Crystal, Space group, Theory, Average imaginary part of the interband relative permittivity (800–2500 nm)
Pt2Zr, No. 139, r2SCAN, 23